First-principles data

compound & space group & system & theory & remark & result \\
\hline
In$_5$Ga$_2$Sn$_4$ & C2/m & - & DFT (LDA) & - & density of states within about 0.4 eV of the Fermi level 0.472 states/eV per atom \\
In$_4$NPAs$_2$ & Pmm2 & neutral phosphorus on the arsenic site, simulation box of 32 atoms & AM05 & - & theoretical gap between filled and empty levels 0.000 eV \\
YSO & Cmce & neutral O vacancy, 36-atom cell & DFT-HSE06 & - & theoretical widest gap near the Fermi level 1.095 eV; theoretical gap between filled and empty levels 1.095 eV \\
Fe$_6$GaGe & P4/mmm & silicon-for-germanium substitution, substitution level 1/4 & optB88-vdW & doubtful: it includes the strain energy of another functional's geometry & substitution energy -0.5 eV \\
Sc6Zn5Sn & Cmmm & - & DFT-HSE06 & doubtful: it includes the strain energy of another functional's geometry & energy of formation -0.5 eV/atom \\
Na$_2$SrCoO$_4$ & I$\bar{4}$ & (100) slab, 8.5 Å thick & PET-OMat-S+D3(BJ) (machine-learned potential) & - & surface energy 1.0 J/m2 \\
Cs$_4$IrRhBr$_{10}$ & I4/mmm & - & DFT-PBEsol & - & energy of formation -1.2 eV/atom \\
Ca2LaIr & Pnma & (010) surface, 9.6 Å film & SCAN+rVV10 & doubtful: it includes the strain energy of another functional's geometry & surface energy 0.7 J/m2 \\
CsRhSe$_2$ & R3m & (11$\bar{2}$0) slab, 7.8 Å thick & MS-PBEl & - & electron affinity 2.3 eV \\
NbPd & P4/mmm & (110) slab, 5.9 Å thick & PBEsol+DMFT & - & largest lasting moment of a d shell in the paramagnet 0.203 μB; largest instantaneous moment of a d shell 1.825 μB; mass enhancement of the quasiparticles 1.175 \\
TiPdAl & P63/mmc & (10-10) surface, 3.8 Å film & r2SCAN+SOC & doubtful: it includes the strain energy of another functional's geometry & surface energy 2.0 J/m2 \\
Pb$_5$SnSe$_4$S$_2$ & P2/m & - & DFT-HSE06 & - & density 7.563 g/cm³; mean distance to the nearest neighbour 3.016 Å; lattice constant a 7.444 Å; lattice constant b 4.298 Å; lattice constant c 10.53 Å; β of the conventional cell 90.04 ° \\
Hg$_2$Ge$_2$P$_3$As & C2 & - & DFT-HSE06 & - & hole mass (harmonic mean over directions) 0.098 m_e \\
MgZnO2 & I-42d & neutral Mg vacancy, under +0.75% of biaxial strain in the (001) plane, 32-atom cell, from the pure elements & MACE-MPA-0 (machine-learned potential) & - & defect formation energy 7.0 eV \\
Y$_4$N$_3$ & R$\bar{3}$m & - & DFT-HSE06 & - & theoretical band gap 0.0 eV \\
Sc7InN8 & P4/mmm & Y substituting for Sc (site 1 of 4), 14.3% Y & DFT-HSE06 & - & lattice constant a 3.230 Å; lattice constant c 18.27 Å; mean distance from the doped site to its 6 nearest neighbours 2.338 Å; change in volume per atom 3.852 % \\
SrSnO$_3$ & Imma & yttrium-for-strontium substitution, substitution level 1/6 & optB88-vdW & doubtful: it includes the strain energy of another functional's geometry & substitution energy -1.1 eV \\
Pb$_4$SnSe$_4$Te & Cm & (010) slab, 4.3 Å thick & DFT-PBEsol & - & ionization energy 4.7 eV \\
Ba3Mo2O9 & R-3c & - & DFT-HSE06 & - & energy of formation -2.6 eV/atom \\
Pd2AsTe & P-6m2 & (11-20) surface, 6.0 Å film & HSEsol & - & theoretical band gap 0.0 eV \\
ThSi2-type YSi$_2$ & I4$_1$/amd & gallium-for-silicon substitution, substitution level 1/36 & SevenNet-l3i5 (machine-learned potential) & - & substitution energy -0.4 eV \\
Ba3MgAg2 & P4/mmm & Au substituting for Ag, 1 in 8 & MS-PBEl & doubtful: it includes the strain energy of another functional's geometry & substitution energy -0.9 eV \\
antifluorite Mg$_2$Ge & Fm$\bar{3}$m & (110) slab, 11.2 Å thick & DFT-r2SCAN & - & ionization energy 4.0 eV \\
Na$_3$Ca$_3$AlP$_4$ & P6$_3$mc & antimony-for-phosphorus substitution (4-fold site), substitution level 1/16 & DFT-HSE06 & - & theoretical widest gap near the Fermi level 1.717 eV; theoretical gap between filled and empty levels 1.717 eV \\